Computed values

DFT (r2SCAN) run on Ba₃CaFe₂O₉ [P-3m1, trigonal], indium substitutional on iron, 1 in every 4 substituted (remark: doubtful) finished: substitution energy = 2.01 eV